Calculated properties

| compound | space group | case | method | remark | magnetization M [μB per atom] |
|---|---|---|---|---|---|
| Co4NiCu2 | R-3m | (11-20) surface, 6.2 Å film | mTASK | - | 1.21 |
| RhCo4Pt3 | C2/m, monoclinic | (010)-oriented surface, 6.6 Å film | r2SCAN | - | 1.31 |
| Fe3RuZn12 | Amm2, orthorhombic | - | r2SCAN | not the ground state | 0.38 |
| ThFe2Ge2 | I4/mmm, tetragonal | (101)-oriented surface, 11.3 Å film | HSE06 | - | 1.03 |
| EuHCl | P4/nmm | - | r2SCAN | - | 2.33 |
| HfCrRuAl | F-43m | - | HISS | - | 0.75 |
| YFeF6 | Fm-3m, cubic | (001)-oriented surface, 8.2 Å film | HISS | - | 0.62 |
| rutile VO2 | P42/mnm, tetragonal | (110)-oriented surface, 12.8 Å film | PBEsol | - | 0.33 |
| Sc4MnCu3 | Pmmm, orthorhombic | - | r2SCAN | - | 0.46 |
| FeNi5Ga2 | I4/mmm | - | HSE06 | - | 0.73 |
| Co2Ni2InSb | P-6m2, hexagonal | - | HSE06 | not the ground state | 0.57 |
| CuF3 | C2/m, monoclinic | - | HISS | - | 0.50 |